Computed values

| Compound | System | Functional | Remark | Lower principal strain of the electrode to fit the film (positive if tensile) [%] | Higher principal strain of the electrode to fit the film (positive if tensile) [%] |
|---|---|---|---|---|---|
| short-circuited LaNiO3(001)/ZrO2(001)/LaNiO3(001) capacitor with a polar Pca2_1 film and LaO-terminated electrodes | 8 cation planes thick, cubic perovskite LaNiO3 strained to fit the film, abrupt single-domain model, polarization counted from cubic fluorite | r2SCAN+rVV10 | not checked against measurements | -5.7 | -1.8 |
| TiC/AlN/TiC stack in short circuit ((0001)-oriented wurtzite film, C-terminated (111) electrodes) | film: 8 cation layers, single domain, electrodes: cubic (B1) TiC strained to film, interfaces: abrupt | r2SCAN+rVV10 | not checked against measurements | 1.5 | 1.5 |
| a shorted capacitor of tetragonal (P4mm) KNbO3 (001) between SrO-ended SrIrO3(001) electrodes | 17 cation planes thick, ending in NbO2, cubic perovskite SrIrO3 strained to fit the film, abrupt single-domain model | r2SCAN+rVV10 | not checked against measurements | 0.2 | 0.2 |
| m-phase (P21/c) ZrO2(001) capacitor with Mo(110) top and bottom electrodes shorted together | 8 cation planes thick, clamped to the polar phase's lattice, twofold axis a along the polar phase's long axis, bcc Mo strained to fit the film, abrupt single-domain model | r2SCAN+rVV10 | not checked against measurements | 1.2 | 3.0 |
| short-circuited Pt(111)/Pca2_1-HfO2(001)/Pt(111) heterostructure | 8 cation layers thick, fcc Pt strained to match the film, abrupt interfaces, single domain, polarization referenced to cubic fluorite | r2SCAN+rVV10 | not checked against measurements | -6.2 | 4.0 |
| tetragonal BaTiO3(001) thin film (space group P4mm) with platinum (001) top and bottom electrodes shorted together | 9 cation planes thick, ending in TiO2, fcc Pt strained to fit the film, abrupt single-domain model | r2SCAN+rVV10 | not checked against measurements | 0.8 | 0.8 |